Simulation summary

vanadium aluminum carbide MAX phase, -1.5% biaxial strain in the (11-20) plane, other dimensions held; DFT (r2SCAN); calculated bandgap energy 0.00 eV [experiment: unstrained V2AlC (MAX phase, P63/mmc): band gap = 0 eV (a metal, no gap)]
Ga2NAs [P3m1]; r2SCANh; calculated bandgap energy 0.00 eV
HfZrBi [I4/mmm, No. 139]; WC; calculated bandgap energy 0.00 eV
SrPdO3 [P63mc, No. 186]; PBEsol+DMFT; calculated bandgap energy 2.75 eV